Compound	Space group	System	Functional	Result
YSb3Se6	P2_1/m	non-spin-polarized	r2SCAN+rVV10	formation energy from the elements -0.74 eV per atom
Au2BaO4	I4_1/a	-	r²SCAN	modulus of rigidity 34 GPa; E 92 GPa
ZrLa2Se5	Pnma	-	r2SCAN+rVV10	incompressibility 71 GPa
hafnium lead carbide	P6_3/mmc	-	r2SCAN+rVV10	formation energy from the elements -0.76 eV per atom
BiMg2VO6	Pnma	(212) surface	r²SCAN	surface energy per unit area 0.85 J/m2
GaBi3Si6O18	P3	-	r2SCANh	magnetic moment 0.00 μB/atom
tin disulfide	I4/mcm	-	r2SCAN+rVV10	V/N 22.2 Å^3/atom
NiScC2	P4/nmm	-	r²SCAN	crystallographic density D_x 5.22 g/cm3; energy relative to competing phases 18 meV/atom; crystal binding energy relative to isolated atoms 6.34 eV per atom; total DOS at the Fermi energy 0.42 per eV per atom